Computed values

PET-MAD-S 1.6+D3(BJ) (machine-learned potential) predicts that CuAg3Br4 in P-43m has a polycrystalline shear modulus in the Voigt-Reuss-Hill approximation of 2.66 GPa, an aggregate Young's modulus Y (VRH) of 7.81 GPa, a highest Gamma-point phonon wavenumber of the calculated cell of 163.5 1/cm, an alloy formation enthalpy from the F-43m parent compounds AgBr and CuBr of -0.145 meV atom⁻¹, a polycrystalline Poisson's ratio ν (Hill average) of 0.466 and a polycrystalline longitudinal sound velocity of 2.787 km/s.
Tersoff (force field) predicts that a (11-20)-oriented surface of CSi3 in R3m, No. 160 (8.2 Å thick film) has a specific surface energy of 1.15 J m⁻².